Calculations on Lu on Hf's site next to interstitial Cu in monoclinic HfO2 (P21/c) (charge 0) with r²SCAN (remark: such values missed their lab check, which had only other elements) yield an initial-state Hf 4f core-level shift ΔE$_{B}$ with respect to the perfect crystal for the atom at 3.2 Å from the defect centre of -0.02 eV and an initial-state Hf 4f core-level shift ΔE$_{B}$ with respect to the perfect crystal for the atom at 3.6 Å from the defect centre of -0.01 eV.